DFT results

marcasite-type FeSe2 (space group Pnnm) / GW (G₀W₀@PBE) (remark: doubtful) / theoretical minimum direct band gap 0.848 eV
SnGe2N4 (space group Imma, #74), -1% biaxial strain parallel to (001) / PET-OMAD-S (machine-learned potential) / strain-induced change in total energy 2.641 meV atom⁻¹ / mean in-plane stress (negative in compression) -3.800 GPa